Relaxed structures from a DFT study of interstitial Na at the perfect screw dislocation in SiC (F-43m)

They can include metastable forms and reference structures, such as a clean host or a free molecule. Learned potentials proposed many of the starting structures, and made any amorphous part.

The defect in the dipole's cell (C288NaSi288, net moment 0.9 μB), relaxed in r2SCAN:
577
Lattice="16.3671 -15.1168 1.5399 15.8743 15.1168 -1.5401 0 0 12.3218" pbc="T T T"
Si 23.151 7.876 -0.745
C 10.643 7.185 -0.564
C 21.358 7.28 -0.589
Si 10.644 5.302 -0.516
Si 12.425 7.828 -0.461
Si 19.55 10.427 -0.459
C 14.235 4.707 -0.381
C 19.579 4.761 -0.439
Si 16.009 5.358 -0.377
C 16.001 7.243 -0.409
Si 17.779 7.892 -0.439
C 12.42 9.714 -0.432
C 17.771 9.779 -0.398
Si 14.196 10.364 -0.364
Si 14.261 2.821 -0.272
C 14.175 12.25 -0.254
Si 15.94 12.909 -0.223
C 10.921 -0.392 0.049
Si 31.354 0.306 0.013
C 15.884 14.795 -0.029
Si 4.423 0.369 0.069
C 19.766 -2.811 0.309
Si 10.875 -2.28 0.297
C 4.373 2.249 0.299
Si 27.706 2.804 0.325
Si 21.534 -2.16 0.355
C 25.921 2.146 0.399
C 9.126 -2.989 0.525
Si 6.146 2.867 0.504
Si 9.093 -4.815 0.603
C 6.142 4.754 0.584
C 23.397 -5.353 0.669
Si 24.06 5.355 0.698
C 24.063 7.238 0.742
C 7.283 -5.359 0.843
Si 7.937 5.335 0.817
C 7.943 7.224 0.773
Si 25.192 -4.772 0.918
C 22.256 4.795 0.925
Si 9.741 7.817 0.935
C 25.164 -2.865 1.025
Si 22.248 2.942 1.007
Si 20.461 7.912 0.988
C 20.46 9.8 1.035
Si 5.421 -2.136 1.145
C 8.27 -0.461 1.122
C 9.804 2.144 1.075
C 11.553 4.681 1.068
Si 13.331 5.326 1.134
Si 18.682 5.386 1.11
C 13.324 7.211 1.096
C 18.68 7.271 1.084
Si 15.101 7.86 1.131
Si 11.523 10.336 1.096
C 3.65 -2.799 1.202
Si 26.981 -2.268 1.213
Na 24.687 -0.683 1.225
C 20.491 2.251 1.212
Si 11.575 2.794 1.178
C 16.908 4.736 1.172
C 15.092 9.746 1.167
Si 16.867 10.397 1.168
C 15.163 2.193 1.305
Si 16.927 2.851 1.28
C 16.839 12.283 1.282
C 26.893 -0.356 1.422
Si 20.466 0.362 1.439
C 18.739 -0.294 1.53
Si 1.755 0.339 1.549
Si 9.946 0.266 1.463
Si 15.22 0.308 1.509
Si 28.684 0.285 1.539
C 13.47 -0.351 1.556
C 5.318 -0.255 1.577
C 15.413 -12.922 1.749
Si 13.515 -2.236 1.747
Si 17.179 -12.267 1.773
C 17.079 -2.834 1.766
Si 18.84 -2.177 1.782
C 28.606 2.168 1.81
Si 3.475 2.874 1.842
C 17.154 -10.38 1.88
Si 13.579 -9.787 1.918
Si 18.929 -9.736 1.942
Si 15.345 -7.256 1.921
C 15.333 -5.37 1.883
Si 17.107 -4.721 1.881
C 11.753 -2.888 1.853
C 11.796 -10.428 1.983
C 13.566 -7.901 1.957
C 18.921 -7.849 1.968
C 20.695 -5.327 2.017
Si 11.762 -4.771 1.959
Si 8.179 -2.248 2.011
Si 9.983 -7.282 2.124
Si 20.703 -7.216 2.065
C 9.984 -5.404 2.123
Si 22.483 -4.723 2.148
C 22.486 -2.819 2.068
Si 6.997 0.444 2.107
C 7.053 2.308 2.097
Si 24.978 2.817 2.111
C 24.978 4.701 2.166
Si 23.154 7.885 2.336
Si 6.376 -4.693 2.445
C 8.859 4.695 2.431
C 26.109 -5.42 2.48
C 6.385 -2.792 2.54
C 23.163 2.344 2.519
Si 8.859 2.803 2.495
Si 21.357 5.405 2.508
C 10.64 7.198 2.519
C 21.361 7.283 2.496
Si 23.024 0.504 2.585
C 19.58 4.763 2.643
Si 10.647 5.31 2.565
Si 12.424 7.832 2.619
Si 17.778 7.89 2.641
C 12.417 9.719 2.649
Si 19.549 10.422 2.62
C 27.879 -2.891 2.743
Si 24.263 -2.425 2.702
C 14.231 4.701 2.699
Si 16.007 5.355 2.703
C 16 7.24 2.67
C 17.771 9.775 2.681
Si 14.194 10.367 2.716
Si 2.729 -2.176 2.806
Si 29.649 -2.237 2.843
C 12.48 2.159 2.782
C 17.827 2.226 2.841
Si 14.253 2.814 2.809
Si 19.59 2.88 2.753
C 14.17 12.254 2.827
Si 15.936 12.91 2.859
C 29.602 -0.351 3.033
C 21.393 -0.261 3.027
Si 12.531 0.278 3.045
Si 17.863 0.341 3.04
C 10.729 -0.376 3.134
C 2.632 -0.293 3.057
C 16.121 -0.322 3.077
Si 31.355 0.307 3.08
Si 4.366 0.36 3.141
C 15.872 14.797 3.056
Si 26.096 0.294 3.174
C 18.077 -12.891 3.291
Si 14.508 -12.297 3.323
C 14.417 -2.866 3.303
Si 16.177 -2.207 3.272
C 14.478 -10.409 3.434
Si 16.255 -9.761 3.429
C 18.011 -5.339 3.449
Si 14.436 -4.75 3.416
C 19.758 -2.802 3.391
Si 10.832 -2.251 3.377
C 4.371 2.251 3.38
Si 27.706 2.804 3.417
C 19.827 -10.358 3.489
C 16.244 -7.873 3.462
Si 12.669 -7.282 3.515
Si 18.022 -7.228 3.491
C 12.664 -5.399 3.485
Si 19.79 -4.696 3.512
Si 21.523 -2.145 3.457
C 24.376 -0.469 3.494
C 25.927 2.155 3.528
Si 10.895 -9.8 3.571
Si 21.607 -9.73 3.629
C 10.888 -7.921 3.619
C 21.605 -7.848 3.638
C 9.044 -2.818 3.601
Si 6.136 2.922 3.595
Si 9.063 -4.74 3.681
C 6.138 4.783 3.671
Si 23.399 -7.257 3.8
C 23.405 -5.371 3.753
Si 24.054 5.35 3.78
C 24.061 7.235 3.819
C 7.279 -5.342 3.924
Si 7.941 5.341 3.9
C 7.945 7.228 3.858
Si 25.228 -4.86 4.015
C 22.256 4.774 4.017
Si 9.744 7.813 4.036
C 25.265 -3.033 4.134
Si 22.256 2.898 4.107
C 11.547 4.67 4.149
Si 20.456 7.911 4.07
C 20.453 9.794 4.118
Si 5.423 -2.157 4.223
C 9.785 2.116 4.178
Si 13.329 5.321 4.214
Si 18.679 5.386 4.192
C 13.323 7.208 4.174
C 18.677 7.269 4.165
Si 15.102 7.859 4.21
C 15.095 9.745 4.245
Si 11.526 10.33 4.19
Si 16.869 10.398 4.247
C 3.651 -2.809 4.28
Si 27.013 -2.291 4.305
C 20.489 2.254 4.297
Si 11.565 2.779 4.266
C 16.906 4.736 4.253
C 15.162 2.193 4.382
Si 16.925 2.851 4.359
C 16.845 12.285 4.359
Si 20.515 0.374 4.536
C 13.468 -0.355 4.604
C 27.054 -0.402 4.554
C 5.26 -0.29 4.633
C 18.764 -0.286 4.614
Si 1.753 0.339 4.64
Si 15.215 0.306 4.572
Si 28.752 0.278 4.628
Si 6.979 0.417 4.622
Si 9.899 0.241 4.72
C 15.412 -12.922 4.827
Si 13.511 -2.239 4.816
Si 17.179 -12.268 4.852
C 11.748 -2.894 4.91
C 17.08 -2.831 4.851
Si 18.842 -2.17 4.867
C 28.621 2.162 4.892
Si 3.474 2.875 4.925
C 17.154 -10.38 4.96
Si 13.579 -9.787 5.001
Si 18.93 -9.736 5.022
C 13.567 -7.901 5.04
C 18.922 -7.849 5.048
Si 15.345 -7.255 5.003
C 15.334 -5.368 4.966
Si 11.76 -4.776 5.028
Si 17.108 -4.719 4.964
C 11.798 -10.428 5.069
Si 20.705 -7.217 5.144
C 20.698 -5.329 5.094
C 22.489 -2.823 5.111
Si 9.981 -7.285 5.186
C 9.98 -5.406 5.173
Si 22.486 -4.716 5.222
C 24.388 -0.475 5.158
C 7.043 2.24 5.155
Si 24.957 2.81 5.191
C 24.967 4.699 5.249
Si 8.172 -2.3 5.268
Si 23.15 7.876 5.417
Si 6.365 -4.706 5.534
Si 24.298 -2.306 5.522
C 8.85 4.688 5.51
C 26.115 -5.429 5.597
C 6.367 -2.82 5.642
C 8.263 -0.47 5.608
C 23.161 2.245 5.6
Si 8.839 2.795 5.574
Si 10.645 5.299 5.647
Si 21.353 5.408 5.58
C 10.646 7.18 5.6
C 21.356 7.283 5.574
C 19.577 4.764 5.724
Si 12.428 7.825 5.701
Si 17.778 7.893 5.722
C 12.427 9.709 5.73
Si 19.55 10.428 5.702
C 27.882 -2.903 5.845
Si 19.586 2.881 5.831
C 14.235 4.706 5.78
Si 16.009 5.358 5.784
C 16.001 7.243 5.751
C 17.772 9.78 5.763
Si 14.2 10.361 5.796
Si 2.736 -2.17 5.885
Si 29.646 -2.244 5.935
C 12.498 2.162 5.863
C 17.822 2.227 5.921
Si 14.26 2.821 5.888
C 14.183 12.246 5.905
Si 15.944 12.908 5.936
Si 26.029 0.243 6.038
C 29.6 -0.357 6.144
C 2.665 -0.285 6.14
C 21.375 -0.29 6.115
Si 12.614 0.278 6.123
Si 17.857 0.341 6.113
Si 23.096 0.421 6.136
C 15.89 14.795 6.129
C 10.921 -0.393 6.209
C 16.105 -0.32 6.155
Si 31.35 0.305 6.177
Si 4.424 0.369 6.229
C 18.075 -12.89 6.373
Si 14.512 -12.296 6.405
C 14.406 -2.861 6.384
Si 16.169 -2.206 6.351
C 14.481 -10.409 6.515
Si 16.256 -9.761 6.51
C 16.245 -7.874 6.542
C 18.013 -5.341 6.529
Si 14.431 -4.748 6.496
C 19.766 -2.81 6.47
Si 10.874 -2.28 6.458
Si 21.538 -2.158 6.528
C 4.374 2.25 6.459
Si 27.689 2.783 6.487
C 19.828 -10.355 6.571
Si 12.664 -7.279 6.596
Si 18.023 -7.228 6.571
C 12.655 -5.393 6.566
Si 19.792 -4.699 6.591
C 25.905 2.119 6.579
Si 10.886 -9.8 6.653
Si 21.607 -9.72 6.719
C 10.879 -7.911 6.7
C 21.608 -7.837 6.722
C 9.126 -2.989 6.686
Si 6.147 2.868 6.665
C 6.143 4.755 6.744
C 23.403 -5.347 6.83
Si 9.092 -4.816 6.764
Si 23.404 -7.242 6.881
Si 24.059 5.353 6.86
C 7.944 7.227 6.933
C 24.062 7.237 6.903
C 7.283 -5.359 7.004
Si 7.938 5.337 6.978
Si 25.193 -4.755 7.08
C 22.256 4.788 7.084
Si 9.741 7.821 7.093
Si 20.459 7.914 7.15
C 25.175 -2.827 7.163
C 9.804 2.143 7.236
Si 22.252 2.929 7.161
C 11.553 4.68 7.23
C 18.678 7.273 7.245
C 20.459 9.802 7.197
Si 5.421 -2.135 7.305
C 8.27 -0.461 7.282
Si 11.575 2.793 7.34
C 16.906 4.738 7.334
Si 13.332 5.325 7.295
Si 18.68 5.388 7.272
C 13.325 7.21 7.258
Si 15.102 7.86 7.292
C 15.094 9.745 7.329
Si 11.527 10.336 7.253
Si 16.867 10.397 7.33
C 3.651 -2.798 7.363
Si 26.967 -2.258 7.374
C 20.488 2.253 7.373
Si 16.924 2.852 7.441
C 16.841 12.283 7.443
C 15.16 2.194 7.466
C 26.862 -0.38 7.607
Si 9.946 0.266 7.623
Si 20.479 0.363 7.607
C 13.468 -0.352 7.717
C 5.319 -0.255 7.737
C 18.745 -0.292 7.693
Si 1.759 0.339 7.708
Si 15.216 0.308 7.67
Si 28.669 0.278 7.699
C 15.412 -12.923 7.911
Si 17.178 -12.267 7.934
C 17.078 -2.834 7.927
Si 13.514 -2.236 7.909
Si 18.842 -2.176 7.942
C 17.154 -10.379 8.041
C 15.333 -5.371 8.044
Si 17.107 -4.721 8.042
C 11.752 -2.888 8.014
C 28.602 2.16 7.971
Si 3.476 2.876 8.002
C 11.79 -10.44 8.145
Si 13.574 -9.794 8.08
Si 18.93 -9.734 8.102
C 13.564 -7.905 8.118
C 18.924 -7.846 8.128
Si 15.344 -7.258 8.081
Si 11.761 -4.772 8.12
Si 20.708 -7.209 8.225
C 20.705 -5.317 8.176
C 22.505 -2.794 8.209
Si 8.179 -2.247 8.172
Si 9.982 -7.283 8.285
C 9.983 -5.405 8.284
Si 22.497 -4.698 8.307
Si 6.998 0.445 8.268
C 7.053 2.309 8.258
Si 24.978 2.811 8.26
C 24.977 4.7 8.327
Si 23.153 7.886 8.495
C 26.112 -5.415 8.633
Si 6.375 -4.692 8.606
Si 23.114 0.447 8.639
C 8.859 4.696 8.591
C 6.385 -2.791 8.701
Si 24.304 -2.253 8.734
C 23.171 2.312 8.658
Si 8.859 2.804 8.656
Si 10.647 5.312 8.725
Si 21.356 5.404 8.662
C 10.64 7.201 8.678
C 21.36 7.284 8.654
C 19.579 4.764 8.803
C 16 7.24 8.832
Si 12.424 7.833 8.78
Si 17.777 7.891 8.803
C 12.417 9.719 8.809
C 17.77 9.776 8.843
Si 19.548 10.422 8.782
C 27.887 -2.895 8.895
C 12.48 2.159 8.943
Si 19.587 2.881 8.908
C 14.231 4.702 8.861
Si 16.006 5.355 8.865
Si 14.194 10.366 8.877
Si 2.731 -2.175 8.968
Si 29.654 -2.241 8.998
C 17.824 2.227 9
Si 14.253 2.815 8.97
C 14.17 12.253 8.987
Si 15.936 12.91 9.02
C 29.617 -0.354 9.179
C 2.634 -0.292 9.217
C 16.118 -0.321 9.235
C 21.433 -0.256 9.171
Si 12.53 0.278 9.207
Si 17.859 0.341 9.196
Si 31.364 0.307 9.233
C 15.875 14.797 9.215
C 10.729 -0.376 9.295
Si 26.076 0.267 9.252
Si 4.367 0.36 9.302
Si 16.176 -2.207 9.432
C 18.078 -12.89 9.452
Si 14.504 -12.301 9.484
C 14.416 -2.866 9.464
C 19.765 -2.799 9.547
Si 10.832 -2.251 9.538
C 4.372 2.251 9.54
C 14.476 -10.412 9.595
Si 16.254 -9.762 9.59
C 16.244 -7.874 9.623
C 12.664 -5.4 9.646
C 18.013 -5.338 9.609
Si 14.436 -4.751 9.576
Si 21.532 -2.138 9.596
C 24.397 -0.463 9.617
Si 27.702 2.8 9.574
C 19.828 -10.357 9.65
Si 10.892 -9.804 9.731
Si 12.668 -7.283 9.676
Si 18.023 -7.227 9.651
Si 19.793 -4.694 9.67
C 25.926 2.144 9.678
Si 21.607 -9.727 9.789
C 10.887 -7.923 9.78
C 21.607 -7.845 9.798
Si 9.063 -4.74 9.841
C 9.044 -2.818 9.762
Si 6.136 2.923 9.756
C 6.138 4.783 9.832
C 23.406 -5.364 9.909
Si 24.054 5.352 9.935
Si 23.401 -7.251 9.958
C 7.944 7.23 10.016
C 24.06 7.236 9.978
C 7.278 -5.341 10.085
Si 25.221 -4.831 10.149
Si 7.941 5.343 10.06
C 25.261 -2.997 10.215
Si 22.253 2.894 10.233
C 22.257 4.771 10.165
Si 9.74 7.822 10.19
Si 20.456 7.91 10.23
C 9.785 2.116 10.339
C 11.547 4.672 10.31
C 13.322 7.209 10.336
C 18.677 7.269 10.326
C 20.453 9.793 10.279
Si 11.522 10.333 10.345
C 3.65 -2.809 10.442
Si 27.015 -2.29 10.443
Si 5.423 -2.156 10.384
C 20.487 2.252 10.449
Si 11.565 2.78 10.427
C 16.907 4.736 10.414
Si 13.328 5.322 10.375
Si 18.68 5.385 10.352
Si 15.101 7.86 10.372
C 15.093 9.746 10.407
Si 16.868 10.399 10.409
C 15.161 2.193 10.544
Si 16.925 2.851 10.519
C 16.843 12.286 10.522
C 27.088 -0.394 10.637
Si 15.214 0.306 10.731
Si 20.512 0.37 10.663
C 13.467 -0.355 10.765
C 5.26 -0.29 10.795
C 18.761 -0.286 10.762
Si 1.755 0.339 10.8
Si 28.78 0.282 10.763
Si 6.979 0.417 10.783
Si 9.899 0.241 10.882
C 15.414 -12.923 10.986
Si 17.18 -12.268 11.011
C 17.082 -2.831 11.01
Si 13.511 -2.239 10.976
Si 18.845 -2.17 11.021
C 28.626 2.165 11.048
C 17.154 -10.38 11.12
C 15.335 -5.368 11.127
Si 17.109 -4.719 11.124
C 11.748 -2.894 11.071
Si 3.474 2.874 11.086
C 11.797 -10.43 11.23
Si 13.578 -9.788 11.162
Si 18.93 -9.737 11.182
C 13.567 -7.901 11.2
C 18.922 -7.85 11.208
Si 15.345 -7.255 11.163
Si 11.76 -4.776 11.188
Si 9.981 -7.284 11.346
Si 20.704 -7.219 11.304
C 9.98 -5.406 11.333
C 20.696 -5.33 11.254
C 22.479 -2.828 11.26
C 24.387 -0.451 11.282
C 7.042 2.24 11.316
Si 24.96 2.822 11.331
Si 22.484 -4.722 11.378
Si 8.172 -2.3 11.429
C 24.967 4.706 11.406
Si 24.28 -2.336 11.598
C 26.107 -5.416 11.742
Si 6.365 -4.706 11.695
C 23.151 2.286 11.744
Si 8.839 2.796 11.735
C 8.85 4.689 11.67
Si 21.355 5.404 11.736
C 6.367 -2.82 11.803
C 8.263 -0.47 11.769
C 27.875 -2.897 11.997
Si 2.735 -2.17 12.048
C 12.498 2.163 12.024
Si 19.588 2.878 11.986
Si 29.645 -2.241 12.092
Si 26.171 0.341 12.072
C 17.824 2.226 12.08
Si 23.013 0.488 12.19
C 29.604 -0.354 12.297
C 2.662 -0.286 12.303
C 16.106 -0.32 12.313
C 21.345 -0.293 12.254
Si 12.614 0.278 12.284
Si 17.858 0.34 12.267
C 18.075 -12.891 12.534
C 14.407 -2.861 12.544
Si 16.171 -2.206 12.511
Si 14.517 -12.293 12.564
C 14.482 -10.407 12.675
C 19.827 -10.356 12.732
Si 16.257 -9.76 12.67
C 16.245 -7.873 12.703
Si 18.023 -7.229 12.732
C 12.656 -5.392 12.727
C 18.012 -5.341 12.69
Si 14.432 -4.748 12.656
Si 10.888 -9.795 12.811
Si 12.665 -7.278 12.756
Si 19.79 -4.703 12.751
Si 21.606 -9.723 12.88
C 10.879 -7.908 12.86
C 21.606 -7.84 12.883
Si 23.401 -7.248 13.041
